Calculated properties

trigonal TaW$_5$N$_6$ (space group P3m1) by rMS-RPBEl -> cell volume per atom 11.9 Å^3/atom
BaIrNiAs2 (space group I-4m2) by r2SCAN -> cell volume per atom 20.9 Å^3/atom
tetragonal V$_8$W$_3$Mn (space group P$\bar{4}$m2) by SevenNet-0 (machine-learned potential) -> cell volume per atom 14.0 Å^3/atom
rhombohedral Hf$_2$Si$_3$C$_4$Ge (space group R3m), at 6 GPa by PBEsol -> cell volume per atom 13.6 Å^3/atom